Simulation summary

Cu1 Pt2 Si2 Y1 in #164; DFT-r2SCAN; shortest Pt–Si bond length: 2.40 angstrom; shortest Cu–Si bond length: 2.72 angstrom; shortest Y–Pt bond length: 3.14 angstrom
Cs2 P2 Tc1 in #72; r2SCAN+rVV10; principal EFG component Vzz at the Cs site: -8.33 ×10²¹ V/m²; cesium electric field gradient (EFG) asymmetry parameter: 0.21; Cs NQCC (absolute value): 0.691 MHz; max. NQR freq. (Cs): 0.147 MHz; principal EFG component Vzz at the Tc site: -7.39 ×10²¹ V/m²; technetium electric field gradient (EFG) asymmetry parameter: 0.20
Ca2 O4 Pb1 in #55; DFT-r2SCAN; conduction-band effective mass along c: 0.36 m0; effective electron mass in the a direction: 0.44 m0; electron effective mass along the b axis: 0.46 m0
HfV2 in I4/mmm; DFT-r2SCAN; imaginary part of the dielectric constant due to interband transitions at 0.5 eV: 50; imaginary part of the dielectric constant due to interband transitions at 0.75 eV: 39; imaginary part of the dielectric constant due to interband transitions at 1 eV: 32; imaginary part of the dielectric constant due to interband transitions at 1.25 eV: 25; imaginary part of the dielectric constant due to interband transitions at 1.5 eV: 20; imaginary part of the dielectric constant due to interband transitions at 2 eV: 20
LaRhZn in P-62m; DFT-r2SCAN; real part ε1 of the complex permittivity for 633 nm light: -0.29; optical dielectric constant (imaginary part, 633 nm): 21
H6 Nd1 Rh1 in #166; DFT-r2SCAN (remark: 4f levels left out); energy above hull (E_hull): 0.0 meV/atom; mass per unit volume: 5.94 g/cm³
Rb3IO5 in Cmcm; DFT-r2SCAN; average volume per atom: 19.4 A^3/atom
Al1 Ga1 in #2; DFT-r2SCAN; imaginary part of the dielectric constant due to interband transitions at 3 eV: 4.7; imaginary part of the dielectric constant due to interband transitions at 5 eV: 0.94
Ba1 Ga4 Ni1 in #51; DFT-r2SCAN; CIELAB lightness: 80; a* coordinate in CIELAB color space: -1; CIE 1976 b* coordinate: -1; CIELAB chroma C*: 1
At1 Br5 La2 in #6; r2SCAN+rVV10; Bader partial charge averaged over La sites: 1.98 e; Bader partial charge averaged over At sites: -0.53 e; Bader partial charge averaged over Br sites: -0.69 e
Bi1 O6 Pt1 Sb1 in #163; DFT-r2SCAN; per-atom electron population of the occupied Bi(6s) states: 1.8; DOS-weighted average of E − E_VBM over occupied Bi 6s states: -8.76 eV; per-atom electron population of the occupied Bi(6p) states: 1.2; DOS-weighted average of E − E_VBM over occupied Bi 6p states: -4.68 eV; per-atom electron population of the occupied Pt(5d) states: 7.6; DOS-weighted average of E − E_VBM over occupied Pt 5d states: -3.80 eV
Co1 Cu1 Mg14 O16 in #47; r2SCAN+U; per-atom electron population of the occupied Cu(3d) states: 9.3; DOS-weighted average of E − E_VBM over occupied Cu 3d states: -2.59 eV; per-atom electron population of the occupied Co(3d) states: 7.2; DOS-weighted average of E − E_VBM over occupied Co 3d states: -3.65 eV; per-atom electron population of the occupied O(2p) states: 5.5; DOS-weighted average of E − E_VBM over occupied O 2p states: -3.76 eV